[hybrid DFT (HSE06)] farringtonite-type MgCo2(PO4)2, (011) facet, outermost layer O, subsurface Co, O, P and O, from the bulk band edges: electron affinity (EA) = 3.00 eV